We ran r²SCAN on β-AlF6K3 in I4/m, tetragonal and found that its magnetic moment per atom is 0.00 μB per atom. When GeLiZr in P4/nmm, tetragonal is calculated with r²SCAN, the magnetic moment per atom is 0.00 μB per atom. When Ca5FSi3 in I4/mcm, tetragonal is calculated with r²SCAN, the magnetic moment per atom is 0.11 μB per atom. We ran r²SCAN on Fe5Sn7 in I4mm, tetragonal and found that its magnetic moment per atom is 0.00 μB per atom.